When a surface Zr atom (bonded to 6 O, and to O of the adsorbate; 1.6 Å below the adsorbate-free surface's top heavy atom; one of 2 alike) beside the adsorbed product of the step O-H* + MoO2Cl2 → O-MoO2Cl* + HCl on hydroxylated m-ZrO2(-111) at a bridging OH coverage of 4.5 nm⁻² (adsorbed at an areal density of 0.75/nm²) is calculated with r²SCAN ΔSCF on r²SCAN+rVV10 geometries (remark: its lab check passed, but had no case like this; its calibration, in a metal, may not carry over; the product may have lower forms; less sure for a transition metal in a compound), the Zr 3d5/2 XPS peak position on a binding-energy scale zeroed at the adsorbate-free surface's vacuum level and calibrated with one measured line is 186.15 eV.

We ran r²SCAN ΔSCF on r²SCAN+rVV10 geometries on a Zr atom (in a molecule with no bond to the surface; bonded to 4 N) of intact adsorbed Zr(NEtMe)4 on amorphous SiO2 with a surface Si-CH3 density of 4.1 nm⁻² (adsorbed at an areal density of 0.69/nm²) (remark: its lab check passed, but had no case like this; one small patch, and a learned potential made the glass; its calibration, in a metal, may not carry over; less sure for a transition metal in a compound) and found that its Zr 3d5/2 XPS peak position on a binding-energy scale zeroed at the adsorbate-free surface's vacuum level and calibrated with one measured line is 184.51 eV.